DFT results

Formula; Symmetry; System; Method; Remark; Lattice constant c [Å]
Hf2Ir3; I4/mmm; -; DFT (r2SCAN); doubtful; 15.34
Pd4Ag2ZnHg; #123; 1/1 superlattice; DFT (r2SCAN); doubtful; 7.024
La2AgAuIn6; #99; 1/1 superlattice; DFT (r2SCAN); doubtful; 12.00
CdHgOTe; #24; 1/1 superlattice; DFT (r2SCAN); doubtful: two programs disagree under PBEsol; 11.49
Al2SbAs; #187; 1/1 superlattice; DFT (r2SCAN); doubtful; 6.544